Computed values

formula & space group & case & functional & remark & result \\
\hline
the gas-phase reaction InI3 + H2O → InI2(OH) + HI & - & - & transition-state theory on PBE0-D3(BJ)//ωB97M-V & not checked against measurements; the saddle lies below the separated products; the barrier from the reactants' complex may be much higher & log10 of the pseudo-first-order rate constant in s⁻¹ at 100 Pa of co-reactant and 200 °C -5.8; log10 of the pseudo-first-order rate constant in s⁻¹ at 100 Pa of co-reactant and 300 °C -4.1; log10 of the pseudo-first-order rate constant in s⁻¹ at 100 Pa of co-reactant and 400 °C -3.0 \\
O$_{2}$ interstitial in amorphous In$_{2}$O$_{3}$ & - & charge state 0, triplet O$_{2}$, neither O atom bonded to a metal & r²SCAN & a learned potential made the glass & internuclear separation of the bonded O–O pair 1.222 Å; highest harmonic vibrational frequency of the defect atoms (host fixed) 1428 cm^-1; mean Bader atomic charge Q$_{B}$ of the specified O atoms -0.11 e \\
W_3 cluster on monolayer MoSe$_{2}$ & - & unreacted with the surface & r2SCAN+rVV10 & this method missed its lab check; rests on an intact structure that is metastable against reacting with the surface; the flat form isn't level & energy of the heaped or upright form less the flat-lying form 0.07 eV \\
non-crystalline In-Zn oxide of metal composition In:Zn = 1:3 & - & O atom (bonded to 2 In and 2 Zn; 2.84 Å from the defect) at interstitial H (charge +1; as a hydroxyl; nearest metals Zn at 2.1 Å, Zn at 2.4 Å, In at 2.6 Å, In at 2.7 Å and Zn at 2.7 Å) & r²SCAN & not checked against measurements; a learned potential made the glass; includes a lasting rearrangement of the glass; without the cell's charged background, about 0.2 eV higher per unit of positive charge; with the core hole its sign may differ & initial-state chemical shift of the O 1s binding energy from its mean in the defect-free film 0.34 eV; initial-state contribution to the O 1s binding energy shift, referenced to the same atom with no defect present -0.05 eV \\
the aqueous cleavage of the Si-O bond of Si(OSiH3)2(OH)-OSiH3 (a cluster model of SiO2) by water (helped by ethylenediamine) & - & 3 further explicit waters, etchant at 1 mol/L, associative path & LC-ωPBE-D3(BJ)/SMD//B3LYP-D4 & this method missed its lab check; the change with temperature is unreliable & log10 of the pseudo-first-order Eyring rate constant per bond in s⁻¹ at 80 °C and 1 mol/L etchant 3.9 \\
gas-phase reaction Hf(NMe2)3(OMe) → Hf(NMe2)2(OMe) + NMe2 & - & - & r2SCAN-D4//PBE0-D3(BJ) & not checked against measurements & DH_298 (bond dissociation enthalpy) 360.5 kJ mol⁻¹ \\
Al & - & Be$_{\mathrm{Al}}$ & r²SCAN & the same calculation in PBEsol missed its lab check & triply degenerate eigenvalue of the elastic dipole tensor (> 0 for dilatation of the crystal) -3.8 eV \\
isolated neutral As–Pt atom pair & - & lowest state identified, negative values mean the platinum end is negative & scalar-relativistic r2SCAN & - & electric dipole moment μ(r = 0.35 Å) -2.23 D; electric dipole moment μ(r = 0.4 Å) -1.46 D; electric dipole moment μ(r = 0.45 Å) -3.14 D; electric dipole moment μ(r = 0.5 Å) -4.45 D; electric dipole moment μ(r = 0.6 Å) -3.34 D; electric dipole moment μ(r = 0.7 Å) -2.71 D \\
α-quartz SiO$_{2}$ & #154 & Ir$_{\mathrm{i}}$, μ$_{tot}$(q = +2) = 1 μB, μ$_{tot}$(q = +1) = 2 μB, q = +1 in a metastable atomic configuration & DD-r2SCAN & a lower electronic state was found; such values missed their lab check & full width at half maximum of the emission band at 0 K for electron capture at charge +2 0.67 eV; PL band width W(0 K) for hole capture by the +1 state 0.54 eV \\
surface reaction CH$_{3}$CH$_{2}$CH$_{2}$_ads → CH$_{3}$CH$_{2}$CH_ads + H_ads on single-crystal Ni(111) & - & - & harmonic transition-state theory on r2SCAN+rVV10//rev-vdW-DF2 & the same calculation in rev-vdW-DF2 missed its lab check on barriers & log10 of the forward rate constant in s⁻¹ at 200 °C 9.0; log10 of the forward rate constant in s⁻¹ at 300 °C 9.8; log10 of the forward rate constant in s⁻¹ at 400 °C 10.3; log10(k$_{rev}$/s⁻¹) at 300 °C, per site at unit coverages 7.4 \\
2H-MoS$_{2}$ & - & Ru$_{\mathrm{Mo}}$, best-case growth conditions for incorporation, μ_Ru = -2.21 eV and μ_Mo = -2.97 eV with the elemental standard states as zero & r2SCAN+rVV10 with HSE06 band edges & a lower state may be missing; not checked against measurements & energy of formation for net charge -1 with the electron chemical potential at the VBM 3.53 eV; energy of formation for net charge -2 with the electron chemical potential at the VBM 5.27 eV \\
clean TiN (100) facet & - & bis(cyclopentadienyl)dihydridomolybdenum adsorbed on a full inhibitor layer of aniline (bound by aniline → C6H6N* + ½ H2; 4.5 per nm²), less one molecule per cell,, surface cell area 1.78 nm², p = 10 Pa & transition-state theory on r2SCAN+rVV10 & not checked against measurements; with estimated vibrations & log₁₀ of the equilibrium fractional surface coverage of the undissociated molecule at 250 °C, reactions excluded -9.0 \\
planar-constrained hexagonal h-AlN with 33.3% of the cations replaced by Sc & - & lattice-matched in plane to wurtzite (0001), biaxially strained by -2%, one SQS supercell (Al$_{32}$Sc$_{16}$N$_{48}$) & GGA-PBEsol & not checked against measurements & cell parameter a 3.203 Å; c-axis lattice constant 4.551 Å \\
NbIr & Pmma & - & GGA-PBEsol & not checked against measurements; the lattice has imaginary phonons at 295 K in one or more functionals & specific Sharvin conductance, (001) plane 0.850 ×10¹⁵ S/m²; specific Sharvin conductance, (100) plane 0.716 ×10¹⁵ S/m²; specific Sharvin conductance, (010) plane 0.979 ×10¹⁵ S/m²; specific Sharvin conductance, (110) plane 0.985 ×10¹⁵ S/m²; specific Sharvin conductance, (101) plane 0.858 ×10¹⁵ S/m²; specific Sharvin conductance, (011) plane 1.02 ×10¹⁵ S/m² \\
β-Si3N4 & P63/m & Sc on Si's site & DD-RSH-CAM & less sure for a partly filled d or f shell; a lower state may be missing; this method missed its lab check & E(0/−1) - E$_{VBM}$ 1.30 eV; E$_{CBM}$ - E(0/−1) 5.58 eV \\
free-standing (001) slab of monoclinic (P21/c) HfO$_{2}$ with 6 cation layers & - & with 2 NH in place of 2 O per face in a 26 Å² surface unit cell & r2SCAN+rVV10 & not checked against measurements & average nearest-neighbour bond length in cation plane 1 counted inwards from the surface (mean of upper and lower faces) 2.073 Å; average nearest-neighbour bond length in cation plane 2 counted inwards from the surface (mean of upper and lower faces) 2.130 Å; average nearest-neighbour bond length in cation plane 3 counted inwards from the surface (mean of upper and lower faces) 2.123 Å \\
layer of Si adatoms on the Si-terminated (10$\bar{1}$2) surface of TaSi$_{2}$ & - & 1.53 nm² surface supercell & rev-vdW-DF2 & the surface itself rearranges; at best metastable in rev-vdW-DF2 & work function at a coverage of 15.7 per nm² 4.69 eV; mean Bader charge per adsorbate at 15.7 per nm² -0.04 e \\
isolated neutral K–Nb atom pair & - & lowest-energy spin-unrestricted solution found & scalar-relativistic CCSD(T) & unlike r2SCAN's & N↑ − N↓ at 0.35 Å separation 2; N↑ − N↓ at 0.6 Å separation 0.00; N↑ − N↓ at 0.8 Å separation 0.00 \\
MoSi$_{2}$ & #139 & P randomly substituted for Si, defect-to-lattice-site ratio 3.2:100, corresponding to 5% of the silicon positions & GGA-PBEsol & - & minimum P–P nearest-neighbor distance 2.72 Å; minimum interatomic distance r$_{min}$ for P-Mo pairs 2.52 Å; minimum interatomic distance r$_{min}$ for P-Si pairs 2.58 Å; minimum Mo–Mo nearest-neighbor distance 3.12 Å; minimum interatomic distance r$_{min}$ for Mo-Si pairs 2.57 Å; minimum Si–Si nearest-neighbor distance 2.56 Å \\
aqueous cleavage of the Ga-N bond of [Ga(OH)3-NH2]⁻ (a cluster model of GaN in an alkali) by HF with H3O⁺ & - & 3 additional explicit water molecules, 1 M preassociated etchant, incoming ligand binds to the metal first & r2SCAN-D4/SMD//B3LYP-D4 & this method missed its lab check; the change with temperature is unreliable; the metal has fewer neighbors than in many solids, so may react far more easily than its film; the metal may hold too few waters; ωB97M-V's barriers on metals are below measured ones & log10 of the Eyring rate constant per bond (s⁻¹) at 80 °C and 1 M preassociated etchant 7.9 \\
InP & #216 & Sb_In at the (111) CTB, rotation twin, q = 0 & r2SCAN (VASP) & - & relaxation volume at a bulk-like site far from the fault plane 11.4 Å^3 \\
otherwise Cl-passivated Si(001)-(2 × 1) surface & - & reaction Si3H8(g) → SiH(SiH3)2* + H* (dissociative adsorption) at the two atoms of one dimer (bare Si and bare Si), 2.36 nm² surface cell & HSE06-D3(BJ)//r2SCAN+rVV10 with a ωB97M-V cluster correction & not checked against measurements & initial-state adsorption energy ΔE$_{ads}$ (negative if energetically favourable) -0.91 eV; energy change on forming the product from the separated reactants -2.66 eV \\
oxygen vacancy point defect in non-crystalline Ga$_{2}$O$_{3}$ & - & sample #7 (180 atoms), Fermi level at the CBM, relative to ½O$_{2}$ & r²SCAN & a learned potential made the glass; not checked against measurements & formation energy of the energetically most favourable site, charge +2 2.86 eV \\
an isolated pair of neutral He and Sn atoms & - & lowest electronic state found, relative to the separate atoms & scalar-relativistic LDA & not checked against measurements & interaction potential at an internuclear distance of 0.8 Å 54.35 eV; interaction potential at an internuclear distance of 0.9 Å 34.48 eV; interaction potential at an internuclear distance of 1 Å 21.88 eV; interaction potential at an internuclear distance of 1.1 Å 13.92 eV; interaction potential at an internuclear distance of 1.2 Å 8.880 eV; interaction potential at an internuclear distance of 1.3 Å 5.682 eV \\